Simulation summary

r2SCAN predicts that Ca3Mg8Rh4 (Fm-3m) has a magnetization M of 0.00 μB/atom.
optB86b-vdW predicts that AlSiS3 (R-3) has a mass per unit volume of 2.61 g/cc and an energy above the convex hull of competing phases of 23 meV atom⁻¹.
r2SCAN gives Co2AlGe (Fm-3m) a rigidity modulus of 97 GPa and a Young's modulus E of 249 GPa.
r2SCAN+rVV10 predicts that CaHgF4 (P4/mmm) has a rigidity modulus of 31 GPa and a Young's modulus E of 84 GPa.
LDA gives AlN (P4_2/mnm) a bulk elastic modulus of 198 GPa. Measurements on AlN (wurtzite, P63mc) find a bulk modulus of 208 GPa.
r2SCAN+rVV10 gives the (120) surface of Li3VO4 (Pmn21) a surface energy γ of 0.68 J m-2.
HSE06 gives K2LaTh5O11N (Cm) a formation enthalpy of -3.27 eV per atom.
r2SCAN predicts that NiAg4O (R3m) has a formation enthalpy of -0.22 eV per atom.
r2SCAN predicts that Sc5HfN4 (C2/m) has a magnetization M of 0.00 μB/atom.
r2SCAN predicts that CrTe7O16(1-11) (P1) has a surface energy γ of 0.54 J m-2.
r2SCAN+rVV10 gives α-quartz BeF2(11-20) a surface energy γ of 1.00 J m-2.
r2SCAN gives Fe15Rh8B6(110) (Fm-3m) a surface energy γ of 2.39 J m-2.
r2SCAN gives La2NbVO6 (P2_1/c) a maximum on-site magnetic moment of 1.98 Bohr magnetons, a saturation magnetization of 0.18 T and a magnetic energy difference ΔE = E_other − EFM (lowest-energy other order) of 17 meV per magnetic atom.
HSE06 gives IrPSe (P2_13) a calculated Eg of 2.23 eV.
r2SCAN predicts that KTbS2 (R-3m) has a formation enthalpy of -2.19 eV per atom.
r2SCAN predicts that Y3Hf2N5 (C2/m) has a mass per unit volume of 8.73 g/cc, an energy above the convex hull of competing phases of 4 meV atom⁻¹, a cohesive energy per atom of 6.88 eV per atom and a density of states at the Fermi level of 0.19 per eV per atom.
derived from a search for surface states (r2SCAN+rVV10) gives CuAlSi2P4 (I-4) (remark: may differ on a face or cut of like energy) a semi-local surface gap normalised to the bulk value, Eg,surf/Eg,bulk of 23 %.
r2SCAN gives NiPt7 (P-43m) a V/N of 14.9 Å3/atom.
r2SCAN predicts that Li3Ca8Co5Si8O32 (P-1) has a mass per unit volume of 3.42 g/cc, a cohesive energy per atom of 5.84 eV per atom and a density of states at the Fermi level of 0.191 per eV per atom.
r2SCAN predicts that BaAgCuSiSe4 (I-4) has a bulk elastic modulus of 49 GPa.
HSE06 gives Ca2CdO3 (Fddd) a calculated Eg of 3.98 eV.
the study of doping limits (r2SCAN+rVV10, against HSE06's band edges) predicts that Na6SeS5 (P31m) has a lowest Fermi level attainable by p-type doping, referenced to the VBM of -0.64 eV and an n-type Fermi-level limit below EC of 0.58 eV.
PBEsol gives NaZr3O2N2 (R-3m) a magnetization M of 0.00 μB/atom.
r2SCAN gives AgNiAlBr6 (R3) a V/N of 26.8 Å3/atom.